Computed values

PBE run on ordered Hg0.5Zn0.5Te (#160), (11-20) face, d_slab = 11.3 Å finished: surface energy = 0.14 J/m²
MACE-MPA-0 (machine-learned potential) run on W2CoB2 (#71), (100) face, d_slab = 6.3 Å finished: surface energy = 3.94 J/m²